First-principles data

compound; symmetry; system; theory; result; measured
Cu3Al5; Pmm2; point defect Ga_{Al} (site 3 of 4), dopant: Ga, 10%; PBE+D3(BJ); D(E) averaged from about 0.4 eV below to about 0.4 eV above EF 0.329 states/eV per atom; -
Ta2O5; Cmmm; (0 1 0) facet, 13.0 Å thick film; MACE-MPA-0+D3(BJ) (machine-learned potential); surface energy γ 0.92 J/m2; -
Sb4As2PNF2; Cm; -; DFT (PBE); "avg. distance from P to its 3 NNs 2.583 Å; avg. distance from N to its 3 NNs 2.174 Å"; -
hexagonal close-packed Os; -; point defect Ir_{Os}, 1 out of 36; RPBE; D(E) averaged from about 0.4 eV below to about 0.4 eV above EF 0.612 states/eV per atom; -
InC; P6_3/mmc; -; PET-MAD-S 1.6 (machine-learned potential); volume per atom 16.0 Å^3/atom; -
Bi2Te2Se; R-3m; sheet, 2 layers; r2SCAN+D3(BJ); EA 4.52 eV; -
zinc-blende GaN; F-43m; (1 1 0) facet, 6.4 Å thick film; DFT (PBE); IP 5.77 eV; "GaN (P63mc): ionisation energy = 7.5 eV (p-type; sum of electron affinity and band gap)"
Bi2SSeTe; R3m; -; DFT-LDA; "VRH shear modulus G 26.60 GPa; Young's modulus (Voigt–Reuss–Hill average) 66.41 GPa; C11 97.01 GPa; C12 26.34 GPa; C13 28.86 GPa"; -